Calculated properties

elementary step Ni(CH2CHCH2)(CH2CHCH)* → Ni(CH2CHCH2)* + CH2CHCH* on NiAl(110) with mixed Al/Ni termination by rev-vdW-DF2 (remark: this method missed its lab check; the saddle has no imaginary mode on a rigid slab) -> E_TS − E_IS, with the adsorbed reactant as initial state 0.64 eV
reaction MoH2(Cp)* → MoH2* + (Cp)* on Mo(111) by RPBE//rev-vdW-DF2 -> E_TS − E_IS, with the adsorbed reactant as initial state 1.24 eV
reaction Mo(cyclo[CCHCHCHCHCH])* → Mo* + cyclo[CCHCHCHCHCH]* on Si-terminated hexagonal MoSi2(10-11) by optB88-vdW//rev-vdW-DF2 (remark: the same calculation in rev-vdW-DF2 missed its lab check; the saddle has no imaginary mode on a rigid slab) -> E_TS − E_IS, with the adsorbed reactant as initial state 1.61 eV
reaction Ir(EtCp)(cod)* → Ir(EtCp)* + cod* on Al/Ir-terminated IrAl(110), cod: 1,5-cyclooctadiene by rev-vdW-DF2 (remark: this method missed its lab check; the path may rise further; only an estimate, as no saddle converged) -> E_TS − E_IS, with the adsorbed reactant as initial state 1.15 eV, TS energy vs. gas-phase reactant 0.18 eV
surface decomposition of CH2CHC* to CHCHC* + H* on the Si termination of NiSi2(111) by r2SCAN+rVV10//rev-vdW-DF2 (remark: the same calculation in rev-vdW-DF2 missed its lab check) -> E_TS − E_IS, with the adsorbed reactant as initial state 1.65 eV
CH3CH2CH2CH2(a) → CH3CH2CH2CH(a) + H(a) on Al3Sc(111)-Al/Sc by rev-vdW-DF2 (remark: this method missed its lab check) -> E_TS − E_IS, with the adsorbed reactant as initial state 0.91 eV
the reaction SiH* → H* + Si* on Si-terminated TaSi2(10-12) by RPBE//rev-vdW-DF2 -> E_TS − E_IS, with the adsorbed reactant as initial state 0.56 eV
loss of one H from BH2OC(CH3)(CHC(CH3)(O))* to form BHOC(CH3)(CHC(CH3)(O))* and H* on ruthenium (0001) by RPBE//rev-vdW-DF2 (remark: the top lies below the separated reactants or products) -> E_TS − E_IS, with the adsorbed reactant as initial state -0.01 eV, TS energy vs. gas-phase reactant -0.56 eV
reaction Ti(CH3CH(CH3)O)2(NH2)* → Ti(CH3CH(CH3)O)2(NH)* + H* on N/Ti-terminated TiN(100) by r2SCAN+rVV10//rev-vdW-DF2 (remark: the same calculation in rev-vdW-DF2 missed its lab check) -> E_TS − E_IS, with the adsorbed reactant as initial state 0.99 eV
AlH(CH3)2Cl* → Al(CH3)2Cl* + H* step on the Al-terminated γ-TiAl(110) slab by rev-vdW-DF2 (remark: this method missed its lab check; a bond is so stretched that an adsorbate may be little more than its pieces; the saddle has no imaginary mode on a rigid slab) -> E_TS − E_IS, with the adsorbed reactant as initial state 0.01 eV
the reaction CHCHCHCCH* → CHCHCH* + CHC* on Al-terminated RuAl(100) by r2SCAN+rVV10//rev-vdW-DF2 (remark: the same calculation in rev-vdW-DF2 missed its lab check) -> E_TS − E_IS, with the adsorbed reactant as initial state 1.58 eV
decomposition of adsorbed SiH3 to adsorbed SiH2 and adsorbed H on silicon-terminated TiSi(210) (indexed with b < c < a) by RPBE//rev-vdW-DF2 -> E_TS − E_IS, with the adsorbed reactant as initial state 0.25 eV